Formula, Symmetry, Functional, Result
PaPtP, P63/mmc, DFT (r2SCAN), rms Fermi velocity 1.97 10⁵ m/s
Cr3Zn2C, P4132, DFT (r2SCAN), rms Fermi velocity 1.81 10⁵ m/s
Nb₅Se₂S₂, "C2/m, No. 12", DFT (r2SCAN), rms Fermi velocity 3.66 10⁵ m/s; anisotropy ratio of the plasma frequency (max/min) 1.40
ZrNiAl, P-62m, DFT (r2SCAN), rms Fermi velocity 3.94 10⁵ m/s; anisotropy ratio of the plasma frequency (max/min) 4.16